formula	system	functional	remark	vibrational frequency in the harmonic approximation [cm-1]
a-SiO2 surface at a coverage of 4.1 OH/nm²	band of the bend of OH bonded to Si (mixed with the motion of the slab's own bonds; the 3rd highest in wavenumber of 3 such; one mode per cell) at the reacting site before the step O-H* + Si(nPr)(OMe)3 → O-Si(nPr)(OMe)2* + MeOH, in-plane cell area of 1.5 nm²	DFT (PBEsol)	such values missed their lab check in r2SCAN+rVV10; one small patch, and a learned potential made the glass; less sure, as it couples to atoms that were held	812